Simulation summary

crystal; case; functional; remark; result
β-Si3N4(0001) covered with NH2 (6.0 nm⁻²) and NH (6.0 nm⁻²); band of the antisymmetric N-H stretch of weakly hydrogen-bonded NH2 bonded to Si (one mode per cell) at the reacting site before the step N-HfCl(NH2)2* + NH3 → N-Hf(NH2)3* + HCl (earlier: HfCl4 binds at N-H and loses Cl as HCl, then NH3 replaces the grafted group's Cl with NH2, releasing HCl (twice)), cell area 1.5 nm²; r²SCAN+rVV10; -; "mean length of the stretching bonds 1.012 Å; Cartesian force constant between the bond's two atoms (along the bond) 41.5 eV/Å²; hydrogen-bond length from H to N 2.29 Å"
monoclinic gallium oxide; defect pair of an Al substitutional on Ga and an O vacancy (AlGa–VO), with the O site 3-coordinated by Ga (⟨d⟩ = 1.91 Å) and the Ga site 6-coordinated by O (⟨d⟩ = 2.00 Å), net spin moment 0 μ_B at q = +2, 1 μ_B at q = +1, q = +2 metastable; HISS; "one charge is never the lowest (negative U); the pair isn't bound at some charges; such values missed their lab check"; relaxation energy (charge +2, from the geometry of charge +1) 1.99 eV
the product complex of the gas-phase protolysis WF6 + CH3C(O)OH → W(CH3C(O)O)F5 + HF; singlet; ωB97M-V//ωB97X-D3(BJ); not checked against measurements; enthalpy at 298 K relative to the separated reactants 17.2 kJ/mol
amorphous phase of In-Ga-Zn-O with 4:1:1 cation stoichiometry; O atom (neighbours Ga at 1.95 Å (which has 5 O), In at 2.14 Å (5 O), In at 2.16 Å (6 O), In at 2.20 Å (6 O)), quenched structure 5, no defects; HSE06 ΔSCF on r²SCAN geometries; "not checked against measurements; a learned potential made the glass"; core-level O 1s binding-energy shift (relative to its element's mean in the defect-free film) 0.07 eV
bulk InAs (F-43m) in which 3.12% of the arsenic sites are occupied by chlorine (impurity density 5.6×10²⁰ cm⁻³); periodic array of neutral dopants, at the undoped r2SCAN+rVV10 lattice, site symmetry mm2, no spin-orbit coupling; LAK on r²SCAN geometries; "not checked against measurements; the host is distorted throughout the cell"; "shift on doping of the lowest level into which the conduction band edge splits -1.052 eV; spectral weight of the lowest level into which the conduction band edge splits 15 %; shift on doping of the second-lowest level into which the conduction band edge splits 0.218 eV; spectral weight of the second-lowest level into which the conduction band edge splits 71 %"
sublimation Zr2(C7H17N2O)2(OiPr)6(s) → Zr2(C7H17N2O)2(OiPr)6(g) (C7H17N2O has SMILES CN(C)CC([O-])CN(C)C); molecular solid with C2/c symmetry, 4-formula-unit primitive cell, idealized ordered version of a disordered crystal; r²SCAN+rVV10//rev-vdW-DF2; the same calculation in rev-vdW-DF2 missed its lab check on differences between like compounds; "static sublimation energy (no vibrations) 199.3 kJ/mol; sublimation enthalpy at 298 K (estimated as the static energy minus 2RT) 194.4 kJ/mol"
clean AlN(000-1)-(2×2) with Al adatoms; "reaction Al(CH3)3(g) → Al(CH3)2* + CH3* (dissociative adsorption; Al(CH3)2 goes to the N rest atom and CH3 to the Al adatom) at an adatom and the nearest rest atom (bare Al and bare N), 1.00 nm² surface cell"; ωB97M-V//r²SCAN+rVV10; not checked against measurements; adsorption energy before reaction (negative if bound) -3.67 eV
amorphous indium gallium oxide with an atomic In:Ga ratio of 2:1; "In atom (neighbours O at 2.08, 2.10, 2.20 and 2.25 Å; H at 1.79 Å; nearest metal In at 3.17 Å; 1.79 Å from the defect) at interstitial H (charge -1; as H on metal; nearest metals In at 1.8 Å, In at 2.3 Å, Ga at 2.5 Å, In at 3.2 Å and Ga at 3.5 Å)"; r2SCAN meta-GGA; "such values missed their lab check, which had only other elements; a learned potential made the glass; usually not the lowest form at this charge"; "quadrupole coupling C_Q of ¹¹⁵In 224 MHz; field-gradient asymmetry η 0.62"
(101) surface of α-cristobalite SiO2 with a single-silanol density of 4.9 nm⁻²; "C atom (in C6H16O4V; bonded to 3 H and C; one of 4 alike) of the adsorbed product of the step O-VO(OiPr)2* + H2O → O-V(OH)2(OiPr)2* (earlier: VO(OiPr)3 binds at O-H and loses OiPr as iPrOH), adsorption density 0.61 nm⁻²"; r²SCAN ΔSCF on r²SCAN+rVV10 geometries; "not checked against measurements; the product may have lower forms"; "core-level C 1s binding-energy shift (relative to C bonded to 3 H and C in gaseous VO(OiPr)3) -0.17 eV; initial-state part of the C 1s shift (relative to C bonded to 3 H and C in gaseous VO(OiPr)3) 0.51 eV; final-state (screening) part of the C 1s shift (relative to C bonded to 3 H and C in gaseous VO(OiPr)3) -0.68 eV"
the reaction CH3OH* → CH3* + OH* on Mo(110) precovered with 3.6 PF3 per nm²; 1.12 nm² cell; optB88-vdW//rev-vdW-DF2; not checked against measurements; reaction energy (each species adsorbed separately) -1.79 eV
bare (111)-oriented copper surface; "C atom (in C8H13Pt; bonded to 3 C and Pt) of the adsorbed product of the step Pt(MeCp)Me3 → Pt(MeCp)Me2* + Me*, adsorption density 1.14 nm⁻²"; RPBE ΔSCF on r²SCAN+rVV10 geometries; "not checked against measurements; the product may have lower forms"; core-level C 1s binding-energy shift (relative to C bonded to 3 C and Pt in gaseous Pt(MeCp)Me3, after adding the adsorbate-free surface's work function) -0.88 eV
a bilayer of PtSSe (Se-Pt-S from the bottom) on SnS2 in AbC CaB stacking; sites lettered from the bottom, anions in capitals, strained to a common lattice; rev-vdW-DF2; "not checked against measurements; sensitive to the choice of valence shells"; "energy relative to AbC AbC stacking 86.67 meV per unit cell; interlayer spacing between the facing atomic planes 3.715 Å"
amorphous gallium zinc oxide with an atomic Ga:Zn ratio of 5:1; "O atom (of a hydroxyl; neighbours Ga at 2.01 Å (which has 5 O), Ga at 2.11 Å (5 O), Zn at 2.19 Å (4 O); H at 0.967 Å; 0.97 Å from the defect) at interstitial H (charge -1; as a hydroxyl; nearest metals Ga at 2.5 Å, Zn at 2.6 Å, Ga at 2.7 Å, Zn at 2.8 Å and Ga at 3.0 Å)"; r²SCAN ΔSCF; "a learned potential made the glass; metals trap two of the electrons; without the cell's charged background, about 0.2 eV higher per unit of positive charge"; core-level O 1s binding-energy shift (relative to its element's mean in the defect-free film) 0.75 eV
the reaction Hf(N(CH3)2)3Cp(g) + 6 SiH2Cl2(g) → HfSi(s) + 2 SiHCl3(g) + 3 SiCl2(g) + 4 C2H4(g) + 3 HCN(g) + 7 H2(g); -; rev-vdW-DF2; this method missed its lab check, putting depositions too far uphill; "electronic reaction energy 12.24 eV; reaction free energy with each gas at 1 bar (200 °C) 2.95 eV; reaction free energy with each gas at 1 bar (300 °C) 1.28 eV; reaction free energy with each gas at 1 bar (400 °C) -0.40 eV"
V_O near the HfO2/Ge(001) interface; 0.4 Å into the amorphous HfO2 from interface 1, the upper (001) face of Ge against HfO2, at a site bonded to 2 Ge + 1 Hf; HSE06 hybrid DFT; "one site in one model; one charge is only metastable; includes a wider rearrangement of the stack; this method missed its lab check; includes rebonding"; "vertical level above valence band of Ge (charge -1 to 0) 0.16 eV; relaxation energy after the vertical transition (charge -1 to 0) 0.88 eV; mass-weighted displacement ΔQ between the charge states (0/-1) 29.0 amu^½ Å"
an O vacancy with added 2 H near the interface of Al2O3 on As-terminated In0.5Ga0.5As(001); 1.0 Å into the amorphous Al2O3 from interface 1, the upper As-terminated (001) face of In0.5Ga0.5As against Al2O3; TASK; "one site in one model; one charge is only metastable; the passivant doesn't stay bonded at the defect; includes a wider rearrangement of the stack; the same calculation in HSE06 missed its lab check"; transition level above valence band of In0.5Ga0.5As (+2/0) -1.21 eV